Formula  Space group  Functional  B_0 [GPa]
LuAlB2O6  R-3  PET-OMAD-S (machine-learned potential)  155